Calculated properties

Crystal; Space group; System; Method; Result
tetragonal V2Se; P4/nmm, no. 129; 2D form, 2-layer-thick film; TM; density of states within about 0.2 eV of the Fermi level 0.825 states/eV per atom
iridium monoboride (IrB); -; (100)-cut slab, ca. 8 Å thick, outermost iridium exchanged for cobalt; PBEsol; "density of states within about 0.2 eV of the Fermi level 0.652 states/eV per atom; spin polarisation near the Fermi level -4.46 %; largest spin moment on one atom 0.700 μB"